Calculated properties

## SnPtSe4 (C2/m)
DFT-HSE06 results
remark: doubtful: it includes the strain energy of another functional's geometry
E_form: -0.5 eV/atom

## AgAu2Sb (P4/mmm, no. 123)
MS0 results
E_form: 0.0 eV/atom

## Cd2PbSiP4 (I-42m)
DFT-HSE06 results
calculated energy band gap: 0.3 eV

## Rh2TaB4 (Immm, no. 71)
DFT-r2SCAN results
E_form: -0.6 eV/atom

## SrCaNi2O4 (I4/mmm)
TASK results
magnetization M: 0.2 μ_B/atom

## SrBa2O3 (Immm, no. 71), Imm2 ordered phase
RPA@r²SCAN results
relative energy vs. Immm ordering: -0.846 meV per atom

## GaCu4Zr (F-43m, no. 216)
DFT (LDA) results
E_form: -0.2 eV/atom

## SnCu5Si (P4/mmm, no. 123)
DFT-r2SCAN results
density of states within about 0.2 eV of the Fermi energy: 0.281 states/eV per atom

## Ca2Fe2Sn2C (C2/m)
PET-OMat-S (machine-learned potential) results
E_form: -0.2 eV/atom

## BaGa2Se2Te2 (Cccm)
DFT-PBEsol results
cell parameter a: 6.511 Å
lattice parameter b: 11.76 Å
unit-cell parameter c: 11.48 Å
ρ_calc: 5.212 g/cm3
mean distance to the closest neighbouring atom: 2.626 Å

## Al2InN2Sb (Cm, no. 8)
mBEEF results
remark: doubtful: it includes the strain energy of another functional's geometry
E_form: -0.5 eV/atom

## Mn4Si7 (P-4c2), +0.8% uniaxial strain along [001]
DFT-r2SCAN results
directional harmonic mean hole mass ⟨1/mh*⟩⁻¹: 1.986 m₀
strain energy Es: 0.845 meV per atom
uniaxial stress σ (positive in tension): 2.913 GPa

## Bi2CaGeO6 (R3, no. 146)
SevenNet-0 (machine-learned potential) results
shear modulus (VRH average): 27.66 GPa
Hill Young's modulus EH: 74.72 GPa
elastic tensor component C11: 150.7 GPa
elastic tensor component C12: 106.4 GPa
elastic tensor component C13: 42.04 GPa
elastic tensor component C33: 106.8 GPa

## Pt4Co3Fe2 (C2/m, no. 12)
DFT-PBEsol results
average volume per atom: 13 Å^3/atom

## Au3Cu5Co2Fe2 (Cm, no. 8), (001) plane strained biaxially by -1.5%, remaining dimensions unchanged
DFT-r2SCAN results
magnetization M: 0.8 μ_B/atom

## Zn2Ru4VNb (P4/mmm, no. 123), -1% [110] uniaxial strain
optPBE-vdW results
calculated energy band gap: 0.0 eV